First-principles data

charge-neutral 180° domain wall in single-layer PbGeS<sub>2</sub> of the SnS type, Ge and S above and Pb and S below, started on a row with a lower metal, two walls per 10 cells
functional: LDA
remark: not checked against measurements; the wall may be at a saddle, and functionals differ widely
domain wall energy (negative if stripe domains are favored): 40.76 meV/Å
wall width from the steepest gradient between rows: 4.2 Å
maximum polar displacement between domain walls normalized to the single-domain value: 1.03

uncharged 180° domain wall in an SnS-type monolayer of Pb2SeTe (Pb and Se above, Pb and Te below), started between two rows, two walls per 10 cells
functional: r2SCAN+rVV10
remark: not checked against measurements; the wall may be at a saddle, and functionals differ widely
domain wall energy (negative if stripe domains are favored): 7.24 meV/Å
wall width from the steepest gradient between rows: 9.8 Å
maximum polar displacement between domain walls normalized to the single-domain value: 0.97